Simulation summary

1. cobalt antimonate (P-31m, #162): PBEsol+SOC (remark: not the ground state) magnetic moment per atom 0.33 μ_B/atom